First-principles data

[PET-OMat-S (machine-learned potential)] Rb2NaAs (P63/mmc), Ge-on-As substitution (GeAs), 1/8 substitution: substitutional energy = 1.8 eV
[DFT (PBEsol)] Ta3W13 (Amm2), Hf-on-Ta substitution (HfTa) (next to 2 Ta and 6 W), 1/6 substitution: substitutional energy = 0.4 eV
[r2SCAN+D4] orthorhombic cadmium diphosphide, Au-on-Cd substitution (AuCd), 1/8 substitution: substitutional energy = 1.0 eV
[DFT (PBEsol)] YPt6Ga (P4/mmm), Sn-on-Ga substitution (SnGa), 1/4 substitution: substitutional energy = 0.2 eV
[DFT-LDA] Pb4SnSTe4 (Cm), Sb-on-Te substitution (SbTe) (site 4 of 4), 1/12 substitution: substitutional energy = 1.0 eV
[mBEEF] In3Ga2As2Sb3 (R3m), N-on-As substitution (NAs) (next to 4 In), 1/8 substitution (remark: doubtful: it includes the strain energy of another functional's geometry): substitutional energy = 2.0 eV
[BLYP+SOC] MgPb2Se3 (P-3m1), Bi substituting for Se (next to 6 Pb), 1 in 12 (remark: doubtful: it includes the strain energy of another functional's geometry): substitutional energy = 2.1 eV
[HSE06 hybrid DFT] rock-salt ScSe (Fm-3m), Co substituting for Sc, 1 in 16 (remark: doubtful): substitutional energy = 1.5 eV